Compound; Space group; Case; Functional; Remark; Highest-frequency Γ mode without LO–TO splitting [cm^-1]; lab value
GeSi10C; P3m1; -1% biaxial strain in the (0001) plane; SOGGA; without LO-TO splitting; 719; -
tetragonal rutile SnO2; -; ε = -3% along [001], all other strain components zero; r²SCAN; without LO-TO splitting; 800; unstrained SnO2 (rutile, P42/mnm): highest zone-centre phonon 776 cm⁻¹ (B2g Raman)